Mg3Y3PtCu2 (P-62m, No. 189)
functional: DFT-PBEsol
density of electronic states g(E) within roughly 0.2 eV on either side of the Fermi level: 1.000 states/eV per atom

RhPdAs (P4/nmm), +0.8% uniaxial strain along [100]
functional: DFT-HSE06
density of electronic states g(E) within roughly 0.2 eV on either side of the Fermi level: 0.128 states/eV per atom
strain energy per atom: 0.447 meV atom⁻¹
uniaxial tensile stress (negative in compression): 1.178 GPa

BaSnS3 (Pm-3m, No. 221), at 12 GPa
functional: vdW-DF-cx
density of electronic states g(E) within roughly 0.2 eV on either side of the Fermi level: 0.364 states/eV per atom
Voigt–Reuss–Hill shear modulus: 47.28 GPa
VRH-averaged elastic modulus E: 124.0 GPa
elastic modulus C11: 222.5 GPa
elastic modulus C12: 53.19 GPa
elastic modulus C44: 31.34 GPa

NbW2S5Te (Cm)
functional: vdW-DF
density of electronic states g(E) within roughly 0.2 eV on either side of the Fermi level: 0.359 states/eV per atom

TaTi3Bi2P2 (P3m1)
functional: r²SCAN+rVV10
density of electronic states g(E) within roughly 0.2 eV on either side of the Fermi level: 0.412 states/eV per atom

LaPdAl5 (P4/mmm, No. 123)
functional: DFT-PBEsol
density of electronic states g(E) within roughly 0.2 eV on either side of the Fermi level: 0.410 states/eV per atom
Voigt–Reuss–Hill shear modulus: 56.54 GPa
VRH-averaged elastic modulus E: 139.1 GPa
elastic modulus C11: 176.8 GPa
elastic modulus C12: 32.08 GPa
elastic modulus C13: 43.61 GPa

SnPbAs2 (R3m, No. 160), under +3.6% shear between [11-20] and [1-100]
functional: r²SCAN+rVV10
density of electronic states g(E) within roughly 0.2 eV on either side of the Fermi level: 0.421 states/eV per atom
average Fermi velocity: 7.832 10⁵ m/s
strain energy per atom: 3.263 meV atom⁻¹
τ: 1.123 GPa

MoPd3Rh5 (Imm2, No. 44)
functional: DFT-HSE06
density of electronic states g(E) within roughly 0.2 eV on either side of the Fermi level: 0.654 states/eV per atom

BaZnSi (P63/mmc), +2.4% biaxial strain in the (10-10) plane, other dimensions held
functional: DFT-r2SCAN
density of electronic states g(E) within roughly 0.2 eV on either side of the Fermi level: 0.248 states/eV per atom
strain energy per atom: 10.43 meV atom⁻¹
average of the two in-plane principal stresses (tension taken as positive): 2.530 GPa

HfZrTi2N4 (R3m, No. 160), at 6 GPa
functional: OFR2
density of electronic states g(E) within roughly 0.2 eV on either side of the Fermi level: 0.340 states/eV per atom

PtCu3 (Pm-3m, No. 221), +1.5% uniaxial deformation along [110]
functional: DFT-PBEsol
density of electronic states g(E) within roughly 0.2 eV on either side of the Fermi level: 0.467 states/eV per atom
strain energy per atom: 1.266 meV atom⁻¹
uniaxial tensile stress (negative in compression): 2.277 GPa

NbIrCuAl (P4_2/mmc, No. 131)
functional: DFT-HSE06
density of electronic states g(E) within roughly 0.2 eV on either side of the Fermi level: 0.284 states/eV per atom

SnTe3 (P4/mmm)
functional: r²SCAN+SOC
remark: doubtful
density of electronic states g(E) within roughly 0.2 eV on either side of the Fermi level: 0.503 states/eV per atom

Ta2RuCo3 (R-3m, No. 166)
functional: TM
density of electronic states g(E) within roughly 0.2 eV on either side of the Fermi level: 1.482 states/eV per atom

Ru4PtGa5 (P4/mmm, No. 123)
functional: r²SCAN+SOC
density of electronic states g(E) within roughly 0.2 eV on either side of the Fermi level: 0.646 states/eV per atom

Al2B2N3As (P3m1, No. 156)
functional: OFR2
density of electronic states g(E) within roughly 0.2 eV on either side of the Fermi level: 0.111 states/eV per atom

TaNi3 (Pmmn), +2% uniaxial strain along [100]
functional: mBEEF
density of electronic states g(E) within roughly 0.2 eV on either side of the Fermi level: 0.598 states/eV per atom

VAu (P4/mmm, No. 123)
functional: DFT-r2SCAN
density of electronic states g(E) within roughly 0.2 eV on either side of the Fermi level: 1.233 states/eV per atom
average Fermi velocity: 3.457 10⁵ m/s

L10 VRh
functional: WC
density of electronic states g(E) within roughly 0.2 eV on either side of the Fermi level: 1.083 states/eV per atom
average Fermi velocity: 4.418 10⁵ m/s

Ge4SiC5 (Cm), +0.5% uniaxial strain along [010]
functional: revTPSS
remark: doubtful
density of electronic states g(E) within roughly 0.2 eV on either side of the Fermi level: 0.114 states/eV per atom

Zr3In (P6_3/mmc, No. 194)
functional: BLYP
density of electronic states g(E) within roughly 0.2 eV on either side of the Fermi level: 0.999 states/eV per atom

Ta2CoCu (I4/mmm, No. 139)
functional: HSE12
density of electronic states g(E) within roughly 0.2 eV on either side of the Fermi level: 0.559 states/eV per atom

LuMgSn2 (P4/nmm, No. 129)
functional: DFT-HSE06
density of electronic states g(E) within roughly 0.2 eV on either side of the Fermi level: 0.447 states/eV per atom

CuAgIrBr6 (R3, No. 146), +2.4% biaxial strain in (0001), no Poisson relaxation
functional: rVV10
density of electronic states g(E) within roughly 0.2 eV on either side of the Fermi level: 0.913 states/eV per atom
strain energy per atom: 7.866 meV atom⁻¹
average of the two in-plane principal stresses (tension taken as positive): 1.922 GPa